Simulation summary

r2SCAN molecular dynamics predicts that the recoil ejection of AlF from the surface of fluorinated α-Al2O3(0001), with 15.3 bridging F per nm², then modified (O replaced by 2 F: 0.7 per nm²) (kick along the outward normal to the group AlF as a whole with ligands that it shared with its neighbours, which has 2 Al-O, 3 Al-F and 1 F-Al bonds to the surface and whose Al lies 3.50 Å below the highest atom, 1.37 nm² cell at 0 K, one trajectory after a recoil of 13.75 eV, the departing fragment being the kicked atoms with any ligands that hung on them, less any that have broken away) (remark: may be off, as the trajectory didn't conserve energy well) has a Δz$_{frag}$ at t = 7.26 fs of 0.53 Å, a Δz$_{frag}$ at t = 15.51 fs of 1.03 Å, a Δz$_{frag}$ at t = 25.51 fs of 1.53 Å, a Δz$_{frag}$ at t = 38.58 fs of 2.07 Å, a Δz$_{frag}$ at t = 52.34 fs of 2.53 Å and a Δz$_{frag}$ at t = 67.35 fs of 3.03 Å.
r2SCAN molecular dynamics predicts that the recoil ejection of HfF from the surface of fluorinated monoclinic HfO$_2$(001) (7.6 bridging fluorine atoms per square nanometre), modified by replacement of O with 2 fluorine atoms, 0.9 per square nanometre (kick along the outward normal to the group HfF as a whole, which has 3 Hf-O and 3 Hf-F bonds to the surface and whose Hf lies 1.70 Å below the highest atom, 1.06 nm² cell at 0 K, one trajectory after a recoil of 16.03 eV, the departing fragment being the kicked atoms with any ligands that hung on them, less any that have broken away) (remark: may be off, as the trajectory didn't conserve energy well) has a Δz$_{frag}$ at t = 14.47 fs of 0.56 Å, a Δz$_{frag}$ at t = 26.7 fs of 1.01 Å, a Δz$_{frag}$ at t = 41.57 fs of 1.50 Å, a Δz$_{frag}$ at t = 59 fs of 2.00 Å, a Δz$_{frag}$ at t = 82.78 fs of 2.55 Å and a Δz$_{frag}$ at t = 107.59 fs of 3.01 Å.